Computed values

Q: What does transition-state theory on optB88-vdW//r2SCAN+rVV10 give for the reaction Hf(NMe2)4 → C8H23HfN4* + H* (by C-H scission; Hf(NMe2)4 = tetrakis(dimethylamido)hafnium) at a full inhibitor layer of butylphosphonic acid (bound by BuPO3H2 → PC4H10O3* + ½ H2; 5.4 per nm²), less one molecule per cell, on clean (0001) facet of Co (1.47 nm² cell, gas at 10 Pa) (remark: not checked against measurements; from a constrained structure, not a true saddle; with estimated vibrations)?
A: The log10 of the rate constant from the adsorbed state in s⁻¹ at 250 °C is -32.1.

Task: estimate the transition-state theory on rev-vdW-DF2//r2SCAN+rVV10 result for the reaction Ru(tmm)(CO)3 → RuC7H6O3* (in which the surface's O-H bond parts; Ru(tmm)(CO)3 = tricarbonyl(trimethylenemethane)ruthenium) on hydroxylated h-La2O3(0001) with 10.0 OH nm⁻² (1.20 nm² cell, gas at 10 Pa) (remark: this method missed its lab check on sticking probabilities; includes a rearrangement of the surface; the product can fall back, so it assumes a further step that takes 1 s; the slab has a lower form; the surface has many forms, and lower ones may exist).
Answer: log10 of the site-normalised net rate (s⁻¹) at 150 °C, parallel reactions not considered -3.5, log10 of the site-normalised net rate (s⁻¹) at 250 °C, parallel reactions not considered -5.7, log10 of the site-normalised net rate (s⁻¹) at 350 °C, parallel reactions not considered -7.2 and log10 of the site-normalised net rate (s⁻¹) at 450 °C, parallel reactions not considered -8.3

Task: estimate the HSE06-D3(BJ)//r2SCAN+rVV10 result for the reaction C8H11O2Si* + H2 → C8H12O2Si + H* at a full inhibitor layer of trimethoxy(phenyl)silane (bound by SiPh(OMe)3 + H* → SiC8H11O2* + CH4O; 1.8 per nm²) on OH-terminated amorphous Al2O3 (7.2 OH nm⁻²) (1.11 nm² cell) (remark: r2SCAN+rVV10 missed its lab check on layers' densities and losses; one patch of a glass that a learned potential made; the slab has a lower form).
Answer: energy of the separated products relative to the separated reactants 2.41 eV

Q: What does r2SCAN+rVV10 give for bis(ethylcyclopentadienyl)ruthenium adsorbed on a full inhibitor layer of phenol (bound by phenol → C6H5O* + H*; 1.7 per nm²), less one molecule per cell, on a-Si3N4 slab terminated by NH2 (4.3 nm⁻²) and NH (4.3 nm⁻²) (1.16 nm² cell) (remark: not checked against measurements; one patch of a glass that a learned potential made; the slab has a lower form)?
A: The molecular adsorption energy (negative if bound) is -1.20 eV.

Q: What does transition-state theory on optB88-vdW//r2SCAN+rVV10 give for tricarbonyl(trimethylenemethane)ruthenium adsorbed on (101)-oriented α-cristobalite SiO2 with single ≡Si–OH groups at a surface concentration of 4.9 nm⁻² (1.63 nm² cell, gas at 10 Pa) (remark: not checked against measurements)?
A: The common logarithm of the fraction of sites occupied by the intact molecule at equilibrium at 250 °C, disregarding reactions is -6.9.

Task: estimate the transition-state theory on r2SCAN+rVV10 result for the reaction [C4H9O3P]H* + HfCl4 → [C4H9O3P]HfCl3* + HCl at a full inhibitor layer of butylphosphonic acid (bound by BuPO3H2 → PC4H10O3* + H*; 2.8 per nm²) on native oxide of Co metal (wurtzite CoO(0001) model, 5.7 bridging OH groups per nm²) (1.40 nm² cell, gas at 10 Pa) (remark: not checked against measurements; a chelated product may be lower; from a constrained structure, not a true saddle; the rate leaves out the wait in a deeper state, so may be far too fast; the top is only an upper limit; the top may be a constrained point on the way into the layer; with estimated vibrations).
Answer: log10(k_−1/s⁻¹) for the reverse step at 250 °C 5.3

Task: estimate the transition-state theory on optB88-vdW//r2SCAN+rVV10 result for (cyclopentadienyl)tris(dimethylamido)hafnium adsorbed on clean (111) facet of Ir (1.02 nm² cell, gas at 10 Pa) (remark: not checked against measurements; crowded by its periodic images; the adsorbed molecule has a nearly broken bond).
Answer: common logarithm of the fraction of sites occupied by the intact molecule at equilibrium at 250 °C, disregarding reactions 0.0

Q: What does transition-state theory on optB88-vdW//r2SCAN+rVV10 give for bis(ethylcyclopentadienyl)ruthenium adsorbed on a full inhibitor layer of aniline (bound by aniline + OH* → C6H6N* + H2O; 4.9 per nm²), less one molecule per cell, on hydroxylated (0001) surface of wurtzite ZnO with 5.6 bridging OH groups per nm² (1.44 nm² cell, gas at 10 Pa) (remark: not checked against measurements; the polar slab has an unscreened field; with estimated vibrations)?
A: The common logarithm of the fraction of sites occupied by the intact molecule at equilibrium at 250 °C, disregarding reactions is -6.6.

Q: What does transition-state theory on r2SCAN+rVV10 give for the reaction Hf(NEtMe)4 → HfC12H32N4(H)* (in which the surface's O-H bond parts, with what it took from the surface in brackets; Hf(NEtMe)4 = tetrakis(ethylmethylamido)hafnium) at a full inhibitor layer of aniline (bound by aniline + OH* → C6H6N* + H2O; 4.2 per nm²), less one molecule per cell, on OH-terminated amorphous HfO2 (6.7 OH nm⁻²) (1.19 nm² cell, gas at 10 Pa) (remark: not checked against measurements; one patch of a glass that a learned potential made; with estimated vibrations)?
A: The log10(k_−1/s⁻¹) for the reverse step at 250 °C is 9.6.

Q: What does transition-state theory on rev-vdW-DF2//r2SCAN+rVV10 give for the reaction O-H* + Ru(tmm)(CO)3 → O-Ru(CO)3(tmm·H)* (Ru(tmm)(CO)3 = tricarbonyl(trimethylenemethane)ruthenium) at a full inhibitor layer of butylphosphonic acid (bound by BuPO3H2 + OH* → PC4H10O3* + H2O; 3.8 per nm²), less one molecule per cell, on disordered RuO2 adlayer on Ru(0001) with surface OH coverage of 3.8 per nm² (model of native RuOx on Ru) (1.57 nm² cell, gas at 10 Pa) (remark: not checked against measurements; a surface atom is drawn up, over an unknown barrier; from a constrained structure, not a true saddle; its electronic state is in doubt; one patch of a glass that a learned potential made; the final products' energy is unknown; the reference layer relaxed to a lower form; with estimated vibrations)?
A: The log10 of the site-normalised net rate (s⁻¹) at 150 °C, parallel reactions not considered is -37.8, the log10 of the site-normalised net rate (s⁻¹) at 250 °C, parallel reactions not considered is -30.8 and the log10 of the site-normalised net rate (s⁻¹) at 350 °C, parallel reactions not considered is -26.0.

Task: estimate the transition-state theory on r2SCAN+rVV10 result for the reaction [C6H6N]* + ZnEt2 → Et* + [C6H6N]ZnEt (ZnEt2 = diethylzinc) at a full inhibitor layer of aniline (bound by aniline → C6H6N* + ½ H2; 4.5 per nm²) on TiN (100), bare (1.78 nm² cell, gas at 10 Pa) (remark: not checked against measurements; from a constrained structure, not a true saddle; with estimated vibrations).
Answer: k_B T² d ln k/dT for the reaction from the adsorbed state at 250 °C 1.88 eV, log10(A / s⁻¹) for the reaction from the adsorbed state at 250 °C 13.3, log10 of the rate constant from the adsorbed state in s⁻¹ at 250 °C -4.7, log10(k_−1/s⁻¹) for the reverse step at 250 °C 12.6 and log10 of the reaction probability per surface collision at 250 °C -18.0

Task: estimate the transition-state theory on optB88-vdW//r2SCAN+rVV10 result for the reaction C2H5O* → C2H4 + OH* at a full inhibitor layer of ethanol (bound by EtOH → C2H5O* + H*; 5.1 per nm²) on bare C54-TiSi2(001) (1.57 nm² cell) (remark: r2SCAN+rVV10 missed its lab check on layers' densities and losses; a lower path may exist; the slab has a lower form).
Answer: Arrhenius activation energy of the forward reaction at 250 °C 1.45 eV, log10 of the forward rate constant in s⁻¹ at 250 °C -1.1 and log10(k_−1/s⁻¹) for the reverse step at 250 °C 5.2